First-principles data

| Compound | Space group | Method | Computed electronic band gap [eV] |
|---|---|---|---|
| orthorhombic bismuth oxysulfide | Pnnm | HSE | 1.54 |